Simulation summary

A neutral Al vacancy in GaAl3O6 in P-1 (site 2i at 0.2 0.7 0.18, Al-rich) was studied in DFT (r2SCAN), where its defect formation enthalpy ΔH_f equals 12.63 eV.
Within DFT (r2SCAN), a neutral Co vacancy in fluorite-type CoSi2 in Fm-3m (Co-rich) is found to have a defect formation enthalpy ΔH_f of 2.02 eV.
A neutral O vacancy in SnGeO4 in Cmmm (site 4h at 0.21 0 0.5, O-rich) was studied in DFT (r2SCAN), where its defect formation enthalpy ΔH_f equals 4.17 eV.
A neutral O vacancy in Ba2CaB6O12 in R-3 (site 18f at 0.04 0.21 0.41, O-rich) was studied in DFT (r2SCAN), where its defect formation enthalpy ΔH_f equals 5.82 eV.
Within DFT (r2SCAN), a neutral gallium vacancy in chalcopyrite AgGaS2 (gallium-rich environment) is found to have a defect formation enthalpy ΔH_f of 4.84 eV.
A neutral Sr vacancy in SrB6 in Pm-3m (Sr-rich) was studied in DFT (r2SCAN), where its defect formation enthalpy ΔH_f equals 5.83 eV.
A neutral Ge vacancy in HoTiGe in P4/nmm (Ge-rich) was studied in DFT (r2SCAN), where its defect formation enthalpy ΔH_f equals 3.75 eV.
A neutral strontium vacancy in α-Sr2VO4 (strontium-rich environment) was studied in r2SCAN+U, where its defect formation enthalpy ΔH_f equals 5.24 eV.
Within DFT (r2SCAN), a neutral strontium vacancy in tetragonal SrNi2P2 in No. 139 (strontium-rich environment) is found to have a defect formation enthalpy ΔH_f of 3.37 eV.
Within r2SCAN+rVV10, a neutral sulfur vacancy in tetragonal Ba2S3 in No. 109 (S-rich growth, Wyckoff site 8b at x = 0, y = 0.32, z = 0.84) is found to have a defect formation enthalpy ΔH_f of 0.93 eV.
A neutral ruthenium vacancy in hexagonal Y3RuAl3Sn2 in No. 189 (ruthenium-rich environment) was studied in DFT (r2SCAN), where its defect formation enthalpy ΔH_f equals 2.94 eV.
A neutral phosphorus vacancy in orthorhombic SrAl2(PO4)2F2 in No. 19 (Wyckoff 4a, (x, y, z) = (0.03, 0.53, 0.5), P-rich chemical potentials) was studied in DFT (r2SCAN), where its defect formation enthalpy ΔH_f equals 13.53 eV.
Within r2SCAN+rVV10, a neutral tellurium vacancy in tetradymite-type Sb2Te2Se in No. 166 (tellurium-rich environment) is found to have a defect formation enthalpy ΔH_f of 1.66 eV.
Within DFT (r2SCAN), a neutral magnesium vacancy in orthorhombic Mg2SiO4 in No. 36 (Wyckoff 4a, (x, y, z) = (0, 0.36, 0.17), Mg-rich chemical potentials) is found to have a defect formation enthalpy ΔH_f of 8.07 eV.
Within DFT (r2SCAN), a neutral magnesium vacancy in tetragonal BaMgGe in No. 129 (magnesium-rich environment) is found to have a defect formation enthalpy ΔH_f of 1.87 eV.
Within DFT (r2SCAN), a neutral carbon vacancy in rhombohedral Ta6C3N in No. 146 (Wyckoff 3a, (x, y, z) = (0, 0, 0.91), C-rich chemical potentials) is found to have a defect formation enthalpy ΔH_f of 1.15 eV.